Simulation summary

Task: estimate the MACE-MPA-0 (machine-learned potential) result for Sr3HfMoO7 in I4mm, no. 107.
Answer: frequency of the lowest Γ-point optical mode (negative values denote imaginary frequencies) 31.83 cm-1

Q: What does PBE give for a two-dimensional structure of BiSbSTe2 (in-plane εxx = εyy = +4.5%)?
A: The frequency of the lowest Γ-point optical mode (negative values denote imaginary frequencies) is 37.29 cm-1.

Q: What does LDA give for pyrite-type palladium diantimonide?
A: The frequency of the lowest Γ-point optical mode (negative values denote imaginary frequencies) is 64.25 cm-1.

Task: estimate the MACE-MPA-0+D3(BJ) (machine-learned potential) result for Mg2STe in P3m1 (-2% biaxial strain in the (11-20) plane).
Answer: frequency of the lowest Γ-point optical mode (negative values denote imaginary frequencies) 60.46 cm-1

Q: What does PET-OMat-S (machine-learned potential) give for Ru4SiGe3 in R3, no. 146?
A: The frequency of the lowest Γ-point optical mode (negative values denote imaginary frequencies) is 114.2 cm-1.

Task: estimate the PBE result for LaBi3 in Pm-3m, no. 221.
Answer: frequency of the lowest Γ-point optical mode (negative values denote imaginary frequencies) 68.02 cm-1

Q: What does SevenNet-l3i5 (machine-learned potential) give for Ba3ZrTi2Se9 in P4mm, no. 99?
A: The frequency of the lowest Γ-point optical mode (negative values denote imaginary frequencies) is -70.01 cm-1.

Q: What does MACE-MPA-0 (machine-learned potential) give for lead zirconate titanate 50/50 in Pmm2, no. 25 (relaxed from a Pmm2 structure)?
A: The frequency of the lowest Γ-point optical mode (negative values denote imaginary frequencies) is 37.41 cm-1.